First-principles data

[RPBE] Al in place of Ru at the RuAl(110) / 3C-SiC(111) (Si-terminated) coincidence interface, one antisite in an interface area of 1.64 nm², surface-cell ratio 13:20, relative rotation 16.1°, mismatch accommodated in SiC (0.8%, -1.3%) (remark: the same calculation in r2SCAN missed its lab check; an idealized interface, with no sites tried inside the SiC; includes a transfer of charge that parted faces wouldn't have): antisite-induced change in W_sep per atom, Rice–Wang thermodynamic model, antisite on the SiC fracture surface (negative if embrittling) = -0.33 eV